Simulation summary

Calculations on BaAg2TiF8 (space group P2/m) with PBEsol yield a modulus of rigidity (Hill average) of 11.14 GPa, a Young's modulus (Voigt–Reuss–Hill average) of 30.43 GPa, a Poisson's ratio (Hill) of 0.365, a v_L (polycrystal) of 3.281 km/s and a polycrystalline transverse sound velocity of 1.512 km/s.
With PET-MAD-S 1.6 (machine-learned potential), we obtain for orthorhombic Cs2AgCl (space group Cmcm) a ΔH_f of -1.08 eV/atom.
Calculations on Ti5InAl4 (space group P4/mmm) with r2SCAN+rVV10 (remark: doubtful: it includes the strain energy of another functional's geometry) yield a ΔH_f of -0.42 eV/atom.
Calculations on IrCu (space group P4/nmm) with optB86b-vdW (remark: without LO-TO splitting) yield an ω_max(Γ) of 239 cm⁻¹.
Calculations on tetragonal HfSc2Ru3 (space group P4/mmm) with PBEsol (remark: without LO-TO splitting) yield an ω_max(Γ) of 308 cm⁻¹.
Calculations on monoclinic Sb3AsS2Se4 (space group Cm) with r2SCAN+D3(BJ) (remark: without LO-TO splitting) yield an ω_max(Γ) of 244 cm⁻¹.
With rVV10, we obtain for triclinic ordered HfCl2I1.5Br0.5 (space group P1) an incompressibility of 14 GPa.
Calculations on LaScIn2O6 (space group R-3) (-0.8% uniaxial strain along [11-20]) with r2SCAN+rVV10 yield a V/N of 15.0 A^3/atom.
With r2SCAN+rVV10, we obtain for rhombohedral MnCo4Ga3 (space group R-3m) an electronic density of states near the Fermi level (within about 0.2 eV) of 0.532 states/eV per atom, a spin polarization P close to the Fermi level of 27.71 % and a largest single-site spin moment (m_max) of 3.334 μ_B.
Calculations on orthorhombic Cd3S2Te (space group Imm2) with MACE-MPA-0 (machine-learned potential) yield a V/N of 29.3 A^3/atom.
With r2SCAN, we obtain for trigonal Rb2KAlF6 (space group P-3m1) (remark: without LO-TO splitting) an ω_max(Γ) of 593 cm⁻¹.
Calculations on MnTe2 (space group P-3m1) with r2SCAN+rVV10 yield an incompressibility of 36 GPa. In the lab, MnTe2 (pyrite, Pa-3) shows a bulk modulus of 32.4 GPa.
With r2SCAN, we obtain for rock-salt CdS (space group Fm-3m) (+1% (001) biaxial strain) a crystal density of 5.825 g cm⁻³, a mean nearest-neighbour (NN) spacing of 2.709 Å, a shortest center-to-vertex distance in the S coordination polyhedron of 2.709 Å, a maximum distance from S to its first-shell neighbors of 2.757 Å and a strain component in the direction normal to (001) of -0.780 %. Experimentally, unstrained CdS (P63mc) has a density of 4.82 g/cm³ (300 K).
Calculations on orthorhombic Ta2Mn2IrRh3 (space group Fmmm) with HSE06 (remark: doubtful: it relaxed to a cell whose proportions differ from the given one's by over 8%) yield a theoretical band gap E_g of 0.00 eV.
Calculations on tetragonal SnSSe (space group I41md) (under uniaxial strain of +1.5% in the [110] direction, other dimensions fixed) with PBEsol yield an E(ε) − E(0) of 1.021 meV atom⁻¹ and a uniaxial stress (tension positive) of 0.875 GPa.
With r2SCAN, we obtain for tetragonal Ti3ReNi2 (space group P4/mmm) (-1.5% uniaxial deformation along [100]) a frequency of the lowest Γ-point optical mode (negative values denote imaginary frequencies) of 100.3 cm⁻¹.
Calculations on tetragonal AuNiSn4 (space group P4/mmm) with r2SCAN yield an electronic density of states near the Fermi level (within about 0.4 eV) of 0.424 states/eV per atom and a maximum phonon frequency at Γ (simulation cell) of 163.6 cm⁻¹.
With SCAN+rVV10, we obtain for cubic ScIr2Ga (space group Fm-3m) (-1% (110) biaxial strain) an electronic density of states near the Fermi level (within about 0.2 eV) of 0.075 states/eV per atom, an E(ε) − E(0) of 3.883 meV atom⁻¹ and a mean in-plane stress (negative in compression) of -4.657 GPa.
Calculations on NiInCu2 (space group I-4m2) with PBEsol yield a frequency of the lowest Γ-point optical mode (negative values denote imaginary frequencies) of 128.9 cm⁻¹, a phonon-limited in-plane resistivity ρ_ab at 300 K of 6.353 μΩ·cm, a phonon-limited resistivity along the c axis at 300 K of 5.257 μΩ·cm, an electron-phonon interaction constant lambda of 0.233 and an electronic mean free path at T = 300 K of 13.38 nm.
Calculations on monoclinic Pt3S4TeSe (space group Cm) with MS-B86bl (remark: doubtful: it includes the strain energy of another functional's geometry) yield an enthalpy of mixing ΔH_mix from the C2/m end members Pt3S4Te2 and Pt3S4Se2 of 2.565 meV atom⁻¹.
Calculations on monoclinic Sc2InYN4 (space group P2/m) with SG4 yield a directional harmonic mean hole mass ⟨1/m_h*⟩⁻¹ of 0.398 m₀, a modulus of rigidity (Hill average) of 126.1 GPa, a Young's modulus (Voigt–Reuss–Hill average) of 310.0 GPa, a Poisson's ratio (Hill) of 0.229 and a v_L (polycrystal) of 7.795 km/s.
Calculations on β-cristobalite-type GeO2 (space group I-42d) (+3% biaxial strain in the (001) plane) with WC yield an E(ε) − E(0) of 2.366 meV atom⁻¹ and a mean in-plane stress (negative in compression) of 1.049 GPa.
With PET-MAD-S 1.6 (machine-learned potential), we obtain for YCu4Al (space group F-43m) (remark: without LO-TO splitting) an ω_max(Γ) of 290 cm⁻¹.
With GAM, we obtain for orthorhombic CaAg2Ge2 (space group Fmmm) an electronic density of states near the Fermi level (within about 0.4 eV) of 0.370 states/eV per atom.
Calculations on CrCu5 (space group Cmmm) with r2SCAN (remark: not the ground state) yield a ΔH_f of 0.11 eV/atom.
Calculations on chalcopyrite CuBS2 with r2SCAN yield a V/N of 14.1 A^3/atom.
With r2SCAN, we obtain for tetragonal ordered Mg0.5Cd0.5O (space group I-42d) (at 12 GPa) a total (electronic + ionic) dielectric constant of 10.5.
With HSE06, we obtain for monoclinic ordered Mo0.75W0.25O3 (space group Cm) (+2.4% (001) biaxial strain) a theoretical lowest direct band-gap energy E_dir of 2.886 eV.
Calculations on rhombohedral AcKSe2 (space group R-3m) with r2SCAN yield a crystal density of 5.076 g cm⁻³, a mean nearest-neighbour (NN) spacing of 3.200 Å, a unit-cell parameter a of 4.576 Å, a lattice parameter c of 22.95 Å and a K-site bond length averaged over the 6 nearest neighbours of 3.401 Å.
With MS2, we obtain for Ca2CuO3 (space group Immm) (-3% uniaxial strain along [100]) an electronic density of states near the Fermi level (within about 0.2 eV) of 0.116 states/eV per atom.
Calculations on rhombohedral Al6BAs7 (space group R3m) with PBEsol yield a V/N of 21.6 A^3/atom.
With r2SCAN, we obtain for tetragonal BaGa4Ge3 (space group P4/mmm) an electrical resistivity at 300 K of 17.8 μΩ·cm.